DFT results

crystal	case	theory	remark	result
low-density non-crystalline InGaZnO4 (mass density 4.75 g/cm³)	O atom (bonded to 2 In and 1 Ga; 3.89 Å from the defect) at an O vacancy (charge +2; the missing O was bonded to 3 In; nearest metals In at 2.3 Å, In at 2.5 Å, In at 2.7 Å, Ga at 3.2 Å and Ga at 3.6 Å)	LAK on r2SCAN geometries	such values missed their lab check; a learned potential made the glass	¹⁷O quadrupole coupling constant (C_Q) 4.08 MHz
surface-bound MoCl5 on (10-11)-oriented hexagonal MoSi2 with silicon termination	-	detailed balance with unit sticking on optB88-vdW//rev-vdW-DF2	the same calculation in rev-vdW-DF2 missed its lab check on binding energies; the surface itself rearranges	common logarithm of the desorption rate coefficient k_des in s⁻¹ at 200 °C -12.1; common logarithm of the desorption rate coefficient k_des in s⁻¹ at 300 °C -6.7; common logarithm of the desorption rate coefficient k_des in s⁻¹ at 400 °C -3.0
the gas-phase dissociative ionization e⁻ + Hf(NCO)2 → Hf(NCO)⁺ + NCO + 2 e⁻	-	CCSD(T)//ωB97X-D3(BJ)	not checked against measurements	thermochemical onset at 0 K 12.19 eV
gas-phase reaction PdMe2(tmeda) → PdMe(tmeda) + Me	tmeda: tetramethylethylenediamine	a collision-limit estimate on CCSD(T)//PBE0-D3(BJ)	not checked against measurements	log10 of the upper-bound first-order rate constant (s⁻¹) in the high-pressure limit at 200 °C -10.4; log10 of the upper-bound first-order rate constant (s⁻¹) in the high-pressure limit at 300 °C -5.2; log10 of the upper-bound first-order rate constant (s⁻¹) in the high-pressure limit at 400 °C -1.6
(001)-oriented polar orthorhombic Hf0.5Zr0.5O2 (space group Pca2_1) between short-circuited (111)-oriented copper electrodes	8 cation planes thick, ordered alloy, fcc Cu strained to fit the film, abrupt single-domain model, polarization counted from cubic fluorite, at the interface that the polarization points away from	r2SCAN+rVV10	not checked against measurements	areal number density of film Hf to electrode Cu contacts 12.6 per nm²; min. contact length (film Hf to electrode Cu) 2.98 Å; ⟨d⟩ of Hf(film)–Cu(electrode) contacts 3.34 Å
zinc-blende BP	point defect Co_B	HSE06	less sure for a partly filled d or f shell; this method missed its lab check	donor level (+/0) above E_v 0.54 eV; donor level (+/0) below E_c 1.42 eV; acceptor level (0/-) above E_v 1.06 eV; acceptor level (0/-) below E_c 0.91 eV
hydroxylated rutile SnO2(110), with 4.7 terminal OH and 4.7 bridging OH per nm²	reaction O-H* + GaMe3 → O-GaMe2* + CH4 (first ligand exchange), 1.29 nm² cell	transition-state theory on RPBE//r2SCAN+rVV10	r2SCAN+rVV10 missed its lab check on barriers; a higher saddle may lie on the way; sensitive to the slab's thickness	log10 of the rate in s⁻¹ per unoccupied site for gas-phase reactant at 1 Torr crossing the barrier at 100 °C -11.6; log10 of the rate in s⁻¹ per unoccupied site for gas-phase reactant at 1 Torr crossing the barrier at 200 °C -9.2; log10 of the rate in s⁻¹ per unoccupied site for gas-phase reactant at 1 Torr crossing the barrier at 300 °C -7.6; log10 of the rate in s⁻¹ per unoccupied site for gas-phase reactant at 1 Torr crossing the barrier at 400 °C -6.5
amorphous Si3N4, surface groups: 4.3 NH2/nm² + 4.3 NH/nm²	reaction [C6H4N3]* + Mo(CO)6 → [C6H4N3]Mo(CO)5* + CO at a full inhibitor layer of benzotriazole (bound by benzotriazole + NH2* → C6H4N3* + NH3; 3.4 per nm²), less one molecule per cell,, 1.16 nm² cell, gas at 10 Pa	transition-state theory on r2SCAN+rVV10	not checked against measurements; an unconfirmed saddle; its edge-sharing tetrahedra may be unusually reactive; one patch of a glass that a learned potential made; the slab has a lower form; with estimated vibrations	Arrhenius activation energy of the reaction from the adsorbed state at 250 °C 1.40 eV; log₁₀ of the Arrhenius prefactor for the surface reaction starting from the adsorbed state, in s⁻¹, at 250 °C 12.8; log10 k_fwd (k_fwd in s⁻¹, adsorbed reactant) at 250 °C -0.7; common logarithm of the rate coefficient for the reverse process (per second) at 250 °C 9.2; base-10 logarithm of the reactive sticking coefficient, 250 °C -11.6